mercury arsenide (HgAs<sub>2</sub>) (space group Pna2<sub>1</sub>, #33) by PET-OMat-S (machine-learned potential) -> Debye temperature from elastic constants 170.0 K
Zn2ZrTiO6 (space group R3) by GGA-PBEsol -> Debye temperature from elastic constants 543.4 K
YAgSe2 (space group P3m1) by GGA-PBEsol -> Debye temperature from elastic constants 187.5 K
Nb-Zn-Ag compound NbZn<sub>2</sub>Ag (space group P4/mmm, #123) by GGA-PBEsol -> Debye temperature from elastic constants 326.5 K